Calculated properties

formula; space group; case; functional; remark; result
MgZn₇Se₈; F4̄3m; Zn antisite on the Se site, crystallographic site 16e, x/a = 0.63, y/b = 0.63, z/c = 0.63; DD-RSH-CAM; -; "zero phonon line (hole capture at charge +1) 2.00 eV; relaxation energy (hole capture at charge +1) 0.78 eV; mean phonon energy (hole capture at charge +1) 16 meV; lower bound on the Huang Rhys factor (hole capture at charge +1) 48.5; classical barrier to nonradiative capture (hole capture at charge +1) 0.48 eV; emission peak if radiative (hole capture at charge +1) 1.23 eV"
NaBr; -; neutral Br vacancy, rock-salt, charge 0, unpaired electrons: 1; RPA+ on HSE06's orbitals; this method missed its lab check; formation energy (against half a free Br2 molecule) 4.68 eV
(0001) FeWN₂ surface; P6₃/mmc; terminated by a half layer of Fe over N; DFT-r2SCAN; -; tensile surface stress averaged over directions 0.7 N/m
InGa₇O₁₂; P1̄; In antisite on the Ga site, 2i site at (0.28, 0.04, 0.04), under the growth conditions most favorable for the defect; r2SCAN with HSE06 band edges; -; formation energy with Fermi level at valence band top (charge 0) 0.30 eV